Simulation summary

Formula & Case & Theory & Remark & Stable defect charge from VBM to CBM of amorphous InGaZn4O7 [e] \\
\hline
V_O near the a-HfO2/a-InGaZn4O7 interface & 1.0 Å into the amorphous HfO2 from interface 1 & hybrid DFT (HSE06) & one site in one model; shallow levels aren't counted; the defect moves or rebonds away from this site; a lower structure may be missing & 2 \\